Compound  System  Method  Remark  Result
reaction Al(N(CH3)2)Cl2* → AlCl2* + N(CH3)2* on Al/Ni-terminated NiAl(110)  -  optB88-vdW//rev-vdW-DF2  this method puts whole depositions too far uphill  reaction energy (each species adsorbed separately) 0.84 eV
amorphous MgSiO3  reaction Si-O + NH3 → Si-NH2 + H-O of one molecule with one Si-O bond, at one 1.56 Å bond picked for a low transition state and for a low product, with the attacked Si bonded to 4 O, and the leaving O to 1 Si and 1 Mg at an angle of 135° to the bond, in the product  r2SCAN+rVV10  a learned potential made the glass; other bonds change too; the attacked bond doesn't fully break  Bader charge of the attacked Si 3.23 e; Bader charge of the leaving O -1.51 e; Bader charge of the molecule's N -1.56 e; Bader charge of the transferred H 0.65 e